Computed values

amorphous oxide with a metal composition of In:Ga:Zn = 5:1:3, O atom (bonded to 3 In and 1 Zn; 3.40 Å from the defect) at an O vacancy with one H 3.8 Å away (charge -1; as H on metal; the missing O was bonded to 1 Ga and 2 Zn; the metals nearest to the vacant site are In at 1.6 Å, In at 1.8 Å, Zn at 1.9 Å, Zn at 3.5 Å and In at 3.6 Å) by DFT (r2SCAN) (remark: not checked against measurements; a learned potential made the glass; it may ionize in a larger cell; metals trap two of the electrons, and in HSE06 such forms are almost never as stable as charge +1; without the cell's charged background, about 0.2 eV higher per unit of positive charge; with the core hole its sign may differ) → initial-state ΔBE(O 1s) vs. the O mean in the defect-free film 0.16 eV, initial-state O 1s core-level shift (CLS) from the same atom's binding energy in the pristine structure -0.05 eV